| Formula | System | Functional | Remark | Result |
|---|---|---|---|---|
| amorphous HfO2 surface bearing 6.7 OH groups per nm² | reaction C3H7O* + H* → iPrOH at a full inhibitor layer of isopropanol (bound by iPrOH + OH* → C3H7O* + H2O; 5.0 per nm²), 1.19 nm² supercell | HSE06-D3(BJ)//r2SCAN+rVV10 | r2SCAN+rVV10 missed its lab check on layers' densities and losses; one patch of a glass that a learned potential made | activation barrier 0.57 eV; reaction energy before product desorption 0.18 eV; reaction energy with products at infinite separation 1.14 eV; by-product desorption energy 0.96 eV |
| 4H-SiC(0001) with bilayer steps and an adsorbed H layer | reaction H* + H* → H2(g) (recombinative desorption) at two neighbouring atoms of a step's edge (C-H and C-H), 2.62 nm² surface cell | r2SCAN+rVV10 | this method missed its lab check on barriers; a higher saddle may lie on the way; a spin crossing wasn't calculated; the saddle covers only part of the step | activation energy 4.53 eV |
| Si(001)-(2×1)-H surface with the in-plane lattice strained +3.0% from its unstrained value | reaction H* + H* → H2(g) (recombinative desorption) with one atom from each of two neighbouring top atoms that aren't dimerised (SiH-H and SiH-H), 2.51 nm² surface cell | rev-vdW-DF2//r2SCAN+rVV10 | r2SCAN+rVV10 missed its lab check on barriers; a lower path may exist | activation energy 2.62 eV; reverse barrier height with respect to the products in their adsorbed state 2.42 eV |
| clean (0001) facet of Ru | reaction C6H17N2Si* + H2 → SiMe2(NMe2)2 + H* at a full inhibitor layer of bis(dimethylamino)dimethylsilane (bound by SiMe2(NMe2)2 → SiC6H17N2* + ½ H2; 1.9 per nm²), 1.57 nm² supercell | RPBE//r2SCAN+rVV10 | r2SCAN+rVV10 missed its lab check on layers' densities and losses; the reference surface relaxed to a lower form | energy barrier with respect to the adsorbed state 0.44 eV; apparent activation energy relative to the separated reactants 0.56 eV; largest barrier from any local minimum along the path 0.72 eV; ΔE_rxn (separated reactants → adsorbed products) -0.46 eV; reaction energy from the separated reactants to the separated products -2.47 eV; by-product desorption energy -2.01 eV |
| methylated amorphous SiO2 with 2.8 Si-CH3/nm² and 1.4 OH/nm² (model of SiOCH) | reaction O-H* + AlCl3 → O-AlCl2* + HCl, 1.45 nm² supercell | r2SCAN+rVV10 | this method missed its lab check on barriers; a lower path may exist; one patch of a glass that a learned potential made; the slab may have a lower form | energy barrier with respect to the adsorbed state 0.79 eV; apparent activation energy relative to the separated reactants -0.66 eV |
| model native oxide of Cu: Cu2O(100), bridging OH coverage 5.6 per nm² | reaction O-H* + MoF6 → O-MoF5* + HF, 1.43 nm² supercell | HSE06-D3(BJ)//r2SCAN+rVV10 | r2SCAN+rVV10 missed its lab check on barriers; a spin crossing wasn't calculated; a structure isn't fully relaxed; an electron probably moves on adsorption; its electronic state is in doubt; the adsorbed molecule is an ion | energy barrier with respect to the adsorbed state 0.67 eV |
| a-Ta2O5 slab with a surface OH concentration of 4.7 per nm² | reaction O-H* + HfCl4 → O-HfCl3* + HCl (first ligand exchange), 1.27 nm² supercell | r2SCAN+rVV10 | this method missed its lab check on barriers; one patch of a glass that a learned potential made | ΔE‡ relative to the adsorbed reactants 0.84 eV; energy of the transition state with respect to the infinitely separated reactants -1.42 eV; back-reaction barrier from the surface-bound products 0.40 eV |
| bare anatase TiO2(101) surface | etch step CHF3(g) → CHF2 (on 1 O and 1 Ti) + F (on 1 Ti) (CHF3 breaking its C-F bond), 1.16 nm² surface cell | RPBE//r2SCAN+rVV10 | not checked against measurements | reaction barrier with respect to the adsorbed reactant 1.84 eV; E_TS relative to the separated reactants 1.97 eV; reverse reaction barrier 2.41 eV; overall barrier height, max(E_j − E_i) for state j after state i 1.97 eV |
| otherwise adsorbate-free Ge(001)-2×1 at −3.0% in-plane strain | reaction Cl* + H* → HCl(g) (recombinative desorption) at the two atoms of one dimer (Ge-Cl and Ge-H), 2.41 nm² surface cell | r2SCAN+rVV10 | this method missed its lab check on barriers | activation energy 1.64 eV; reverse barrier height with respect to the products in their adsorbed state 0.05 eV; overall energy barrier including desorption (largest rise from any state to a later one) 1.91 eV |
| amorphous Al2O3 with 7.2 OH per nm² | reaction O-[C4H12NSi]* + Hf(NMe2)4 → O-Hf(NMe2)3* + [C4H12NSi]NMe2 (Hf(NMe2)4 = tetrakis(dimethylamido)hafnium) at a full inhibitor layer of bis(dimethylamino)dimethylsilane (bound by SiMe2(NMe2)2 + H* → SiC4H12N* + C2H7N; 1.8 per nm²), less one molecule per cell,, 1.11 nm² cell | ωB97M-V//r2SCAN+rVV10 | not checked against measurements; crowded by its periodic images; from a constrained structure, not a true saddle; one patch of a glass that a learned potential made; the slab has a lower form | energy barrier with respect to the adsorbed state 1.41 eV |
| Si0.5Ge0.5(100)-(2×1) with one H per dimer atom | etch step (*Ge)2SiF2 + HF(g) + H2O(g) → (*Ge)SiF3 + *GeH + H2O(g) (HF breaking the Si-Ge back bond, with H2O as the proton's relay; once the site has reacted with 1 HF), initial Si site coordination: 2 F at 1.60/1.60 Å + 2 Ge at 2.37/2.37 Å, A_cell = 1.22 nm² | ωB97M-V//r2SCAN+rVV10 | r2SCAN+rVV10 missed its lab check on barriers; a higher saddle may lie on the way; one random arrangement of the alloy; the saddle covers only a later part of the step | reaction barrier with respect to the adsorbed reactant 1.26 eV; E_TS relative to the separated reactants 0.45 eV |
| amorphous Si3N4 with surface densities of 4.3 NH2 and 4.3 NH per nm² | reaction Zr(NMe2)4 → ZrC8H24N4* (in which the surface's N-Si bond parts; Zr(NMe2)4 = tetrakis(dimethylamido)zirconium), 1.16 nm² supercell | ωB97M-V//r2SCAN+rVV10 | r2SCAN+rVV10 missed its lab check on barriers; its edge-sharing tetrahedra may be unusually reactive; one patch of a glass that a learned potential made; the slab has a lower form | energy barrier with respect to the adsorbed state 1.24 eV; apparent activation energy relative to the separated reactants -0.06 eV |
| hydroxylated monoclinic ZrO2(-111), with 4.5 bridging OH per nm² | reaction MoOF4 → MoOF3* + F*, 1.33 nm² cell | rev-vdW-DF2//r2SCAN+rVV10 | r2SCAN+rVV10 missed its lab check on barriers; includes a rearrangement of the surface | energy barrier with respect to the adsorbed state 1.26 eV |
| pristine C54-TiSi2(001) | reaction [C5H4N]* + MoO2Cl2 → Cl* + [C5H4N]MoO2Cl* at a full inhibitor layer of pyridine (bound by pyridine → C5H4N* + H*; 3.8 per nm²), 1.57 nm² supercell | r2SCAN+rVV10 | not checked against measurements; from a constrained structure, not a true saddle; the adsorbed precursor is ionized, so this holds only at about one per cell; the slab has a lower form | energy barrier with respect to the adsorbed state 1.18 eV |
| Si(001)-2×1:H with one As substituent at the partner site of the first atom's dimer | reaction H* + H* → H2(g) (recombinative desorption) at neighbouring atoms of two dimers in one row (Si-H and Si-H), H-free As, 2.36 nm² cell | HSE06-D3(BJ)//r2SCAN+rVV10 | r2SCAN+rVV10 missed its lab check on barriers | activation energy 2.32 eV; reverse barrier height with respect to the products in their adsorbed state 0.05 eV; overall energy barrier including desorption (largest rise from any state to a later one) 2.35 eV |
| organosilicate glass (SiCOH) with one methyl group to each Si (modelled as Si22C22O33H66) | reaction Si-CH3 + HCl → Si-Cl + CH4 of one molecule with one Si-CH3 bond, at the bond with the lowest transition state found | rev-vdW-DF2 on r2SCAN+rVV10 geometries | barely checked against measurements; the glass is a bond-switching model; probably about 0.2 eV too low, to judge by coupled cluster on molecules | transition-state energy above the molecule's lowest state beside the bond 1.48 eV |